CdSn<sub>3</sub>S<sub>4</sub> (P4/mmm), lattice parameters set to CdSn<sub>3</sub>Se<sub>4</sub> values / LDA / softest optical mode frequency at q = 0 (negative if unstable) -106.6 1/cm